Calculated properties

Ar(100) [Fm-3m]/AgCl(100) [Fm-3m] by r2SCAN+rVV10 with HSE06 band edges => VBO (Ar − AgCl) -4.78 eV, CBO (Ar − AgCl) 3.27 eV
CaAl4O7(100) [C2/c]/SiSe2(110) [Ibam] by r2SCAN+rVV10 with HSE06 band edges => VBO (CaAl4O7 − SiSe2) -0.40 eV, CBO (CaAl4O7 − SiSe2) 2.82 eV
F-43m GaAs(110) on F-43m CuBr(110) by r2SCAN+rVV10 (remark: not checked against measurements) => VBO (GaAs − CuBr) -0.19 eV, CBO (GaAs − CuBr) -0.13 eV [experiment: the interface of GaAs with CuBr: valence band offset = 0.85 eV (in size, photoemission), conduction band offset = 0.74 eV (CuBr's edge is the higher, photoemission)]
F-43m AlAs(100) on F-43m BeTe(100), fit 2 by r2SCAN+rVV10 with dielectric-dependent hybrid r2SCAN band edges => VBO (AlAs − BeTe) -0.62 eV